At the HISS level, a single vacancy adjacent to substitutional Sn in Si (net spin 1 μB at charge -1 and 0 μB at charge -2) (remark: it has rearranged away from the named sites) shows a configuration-coordinate difference ΔQ between the q = -1 and q = -2 equilibrium geometries of 0.85 amu^½ Å and a max. atomic displacement, -1/-2 of 0.05 Å.
According to DD-r²SCAN, Ta in an interstitial position in 4H-SiC (P6₃mc) (net spin 1 μB at charge 0 and 0 μB at charge -1) has a configuration-coordinate difference ΔQ between the q = 0 and q = -1 equilibrium geometries of 1.04 amu^½ Å and a max. atomic displacement, 0/-1 of 0.09 Å.
According to DD-r²SCAN, an Ir-on-Hf substitution in baddeleyite-type HfO₂ (net spin 0 μB at charge -5 and 1 μB at charge -6, in a metastable form at charge -5) (remark: the same atoms are lower as another defect; an unsure charge correction) has a configuration-coordinate difference ΔQ between the q = -5 and q = -6 equilibrium geometries of 5.00 amu^½ Å and a max. atomic displacement, -5/-6 of 0.40 Å.
At the HSE06 level, a Cr-on-Ga substitution in indium gallium zinc oxide (InGaZnO₄) (P2/m) (with its cations ordered, net spin 2 μB at charge +1 and 3 μB at charge 0) shows a configuration-coordinate difference ΔQ between the q = +1 and q = 0 equilibrium geometries of 2.93 amu^½ Å and a max. atomic displacement, +1/0 of 0.19 Å.
According to HSE06, a missing O atom in α-quartz SiO₂ (P3₂21) (net spin 0 μB at charge +2 and 1 μB at charge +1) (remark: one charge is never the lowest (negative U)) has a configuration-coordinate difference ΔQ between the q = +2 and q = +1 equilibrium geometries of 3.98 amu^½ Å and a max. atomic displacement, +2/+1 of 0.62 Å.
According to HSE06, a Se-on-O substitution in α-Al₂O₃ (R3̄c) (net spin 1 μB at charge +3 and 0 μB at charge +2, in a metastable form at charge +3 and +2) (remark: one charge is never the lowest (negative U)) has a configuration-coordinate difference ΔQ between the q = +3 and q = +2 equilibrium geometries of 8.67 amu^½ Å and a max. atomic displacement, +3/+2 of 0.98 Å.
At the HSE06 level, a Sn-on-Al substitution in aluminum nitride (AlN) (net spin 1 μB at charge 0 and 0 μB at charge -1) (remark: one charge is never the lowest (negative U)) shows a configuration-coordinate difference ΔQ between the q = 0 and q = -1 equilibrium geometries of 3.56 amu^½ Å and a max. atomic displacement, 0/-1 of 0.61 Å.
At the HSE06 level, an O vacancy near the interface of amorphous HfO2 on amorphous In3GaZn2O8 (1.1 Å into the amorphous HfO2 from interface 1, at a site bonded to 2 Hf + 1 Zn) (remark: one site in one model; one charge is only metastable; a lower structure may be missing; this method missed its lab check; includes rebonding) shows a configuration-coordinate difference ΔQ between the +2 and 0 charge states of 20.3 amu^½ Å.
According to HISS, Ga on C's site in C (Fd-3m) (net spin 2 μB at charge +1 and 1 μB at charge 0) has a configuration-coordinate difference ΔQ between the q = +1 and q = 0 equilibrium geometries of 0.63 amu^½ Å and a max. atomic displacement, +1/0 of 0.06 Å.
At the DD-r²SCAN level, Ge on Si's site next to a vacancy of N in β-Si3N4 (P63/m) (on the N site with 3 Si neighbours at a mean 1.74 Å, net spin 0 μB at charge -1 and 1 μB at charge -2, in a metastable form at charge -1) shows a configuration-coordinate difference ΔQ between the q = -1 and q = -2 equilibrium geometries of 2.00 amu^½ Å and a max. atomic displacement, -1/-2 of 0.20 Å.
At the HSE06 level, a missing Si atom adjacent to a Ga-on-Si substitution in zinc-blende Si₀.₅Ge₀.₅ (F4̄3m) (an ordered alloy, net spin 0 μB at charge -1 and 1 μB at charge -2) (remark: the same atoms are lower as another defect; the spin is unsure; the pair isn't bound at some charges) shows a configuration-coordinate difference ΔQ between the q = -1 and q = -2 equilibrium geometries of 2.52 amu^½ Å and a max. atomic displacement, -1/-2 of 0.13 Å.
At the HSE06 level, near-interface Zn_Hf in an a-HfO₂/a-InGaZn₄O₇ stack (1.0 Å into the amorphous HfO2 from interface 1, at a site bonded to 5 O) (remark: one site in one model; this method missed its lab check; includes rebonding) shows a configuration-coordinate difference ΔQ between the +2 and 0 charge states of 15.1 amu^½ Å.
According to HSE06, oxygen vacancy near the a-Al₂O₃/a-InGaZnO₄ interface (2.0 Å into the amorphous Al2O3 from interface 2, at a site bonded to 2 Al) (remark: one site in one model; one charge is only metastable; not converged with the cell's size; a lower structure may be missing; this method missed its lab check; includes rebonding) has a configuration-coordinate difference ΔQ between the +2 and 0 charge states of 18.3 amu^½ Å.
According to HSE06, the H interstitial near the Al₂O₃/4H-SiC(0001) interface (2.5 Å into the 4H-SiC from interface 1, the Si face, (0001), of 4H-SiC against Al2O3, bonded to 1 C + 1 Si at charge +1, bonded to 3 Si at charge -1) (remark: one site in one model; its depth differs with its charge; this method missed its lab check; includes rebonding) has a configuration-coordinate difference ΔQ between the +1 and -1 charge states of 3.7 amu^½ Å.
According to DD-r²SCAN, a Li-on-Ga substitution in gallium nitride (GaN) (net spin 3 μB at charge +1 and 2 μB at charge 0) (remark: the same atoms are lower as another defect; the spin is unsure) has a configuration-coordinate difference ΔQ between the q = +1 and q = 0 equilibrium geometries of 1.81 amu^½ Å and a max. atomic displacement, +1/0 of 0.15 Å.
At the DD-r²SCAN level, substitutional S in Ge (net spin 0 μB at charge +2 and 1 μB at charge +1) shows a configuration-coordinate difference ΔQ between the q = +2 and q = +1 equilibrium geometries of 0.71 amu^½ Å and a max. atomic displacement, +2/+1 of 0.02 Å.
According to HISS, Ir in an interstitial position in gallium arsenide (GaAs) (net spin 1 μB at charge 0 and 0 μB at charge -1) has a configuration-coordinate difference ΔQ between the q = 0 and q = -1 equilibrium geometries of 5.68 amu^½ Å and a max. atomic displacement, 0/-1 of 0.32 Å.
At the HSE06 level, interstitial-type O defect near the boundary of non-crystalline Al₂O₃ on non-crystalline InGa₃Zn₂O₈ (1.6 Å into the amorphous InGa3Zn2O8 from interface 2, bonded to 1 O at charge +2, bonded to 2 Ga + 1 Zn at charge -2) (remark: one site in one model; includes a wider rearrangement of the stack; this method missed its lab check; includes rebonding) shows a configuration-coordinate difference ΔQ between the 0 and -2 charge states of 10.6 amu^½ Å.
At the HISS level, interstitial N in β-Ga2O3 (C2/m) (net spin 0 μB at charge +3 and 1 μB at charge +2, in a metastable form at charge +3) (remark: the same atoms are lower as another defect) shows a configuration-coordinate difference ΔQ between the q = +3 and q = +2 equilibrium geometries of 2.90 amu^½ Å and a max. atomic displacement, +3/+2 of 0.18 Å.
At the HSE06 level, the C interstitial near the SiO₂/4H-SiC(112̄0) interface (0.9 Å into the amorphous SiO2 from interface 1, bonded to 1 C + 1 O at charge +2, bonded to 1 O at charge -2) (remark: one site in one model; includes a wider rearrangement of the stack; the defect moves or rebonds away from this site; this method missed its lab check; includes rebonding) shows a configuration-coordinate difference ΔQ between the +2 and 0 charge states of 13.2 amu^½ Å.